Computed values

[MACE-MPA-0 (machine-learned potential)] RuNbSr2O6 [#87]: atomic volume = 13.1 Å³ per atom
[PBEsol] ordered Cd0.5Zn0.5TiO3 [#146], -1% (0001) biaxial strain: strain energy per atom = 2.805 meV per atom, mean in-plane normal stress in the tension-positive convention = -3.837 GPa
[PBEsol] TiSnSe4, sheet, +2.4% biaxial strain in its plane: work function = 5.99 eV
[PBEsol+D3] zinc-blende germanium carbide: G_VRH = 152.4 GPa, aggregate Young's modulus Y (VRH) = 362.7 GPa, elastic modulus C11 = 336.5 GPa, elastic modulus C12 = 123.8 GPa, elastic modulus C44 = 194.1 GPa